DFT results

Compound; Space group; Case; Method; Remark; Result
Ge5Si2C3(11-20) surface; R3m, no. 160; thickness t = 5.2 Å; r²SCAN; -; work function 4.75 eV
GeC7; P-43m, no. 215; neutral V_{C} center (next to 3 C and 1 Ge), supercell of 64 atoms, under germanium-rich conditions; GGA-PBE; doubtful; formation energy 0.15 eV